amorphous 44.9Al2O3–34.8ZrO2–20.3MgO (mol%) by r²SCAN+rVV10 (remark: a learned potential made the glass) => electronic dielectric constant 3.29, static dielectric constant 11.4